DFT results

ZrSrSe3 (Pnma) (uniaxial ε_[001] = +1%, ε⊥ = 0) was studied in HSE12s, where its calculated band gap equals 0.89 eV.